0.5 ML O(3-fold hollow)/Mo(110)-(2×1), surface Mo atom (bonded to O and 10 Mo, and to P of the adsorbate; 1.1 Å below the adsorbate-free surface's top heavy atom) beside intact adsorbed PH3, at a coverage of 0.89/nm² by RPBE ΔSCF on r²SCAN+rVV10 geometries (remark: its lab check passed, but had no case like this) => core-level Mo 3d5/2 binding energy (from the Fermi level, calibrated to one measured line) 227.89 eV, core-level Mo 3d5/2 binding-energy shift (relative to the substrate's own line) 0.00 eV